InGaZnO4 in a low-density amorphous state at 5.24 g/cm³, O atom (bonded to 1 In and 2 Ga; 3.14 Å from the defect) at interstitial H (charge +1; as a hydroxyl; nearest metals In at 2.6 Å, In at 2.7 Å, Ga at 3.0 Å, Ga at 3.1 Å and Zn at 3.1 Å); r2SCAN meta-GGA (remark: not checked against measurements; a learned potential made the glass; without the cell's charged background, about 0.2 eV higher per unit of positive charge; with the core hole its sign may differ); initial-state ΔBE(O 1s) vs. the O mean in the defect-free film -0.12 eV; defect-induced initial-state shift in the O 1s binding energy of the same atom -0.13 eV